Calculations on non-crystalline germanium-tellurium (15 at.% Ge and 85 at.% Te) with a learned potential yield a ρ of 5.490 g/cm^3, an atomic number density of 27.70 atoms/nm³ and an average number of nearest neighbors per atom of 2.553.

With r2SCAN with HSE06's shift, we obtain for non-crystalline Si36O48N16 (remark: a learned potential made the glass) a computed Tauc optical gap of 5.71 eV and a refractive index at 633 nm of 1.589.

With r2SCAN with HSE06's shift, we obtain for non-crystalline Si22.6K12.1B5.6O59.7 (remark: a learned potential made the glass) a computed Tauc optical gap of 6.31 eV and a refractive index at 633 nm of 1.473.

Calculations on amorphous Sb30Ge8Se62 with r2SCAN+rVV10 (remark: a learned potential made the glass) yield a ρ of 4.933 g/cm^3, a Young modulus of 17.6 GPa, an average number of nearest neighbors per atom of 2.53, a mean bond distance of 2.568 angstrom and a formation energy relative to the pure elements of -0.199 eV/atom.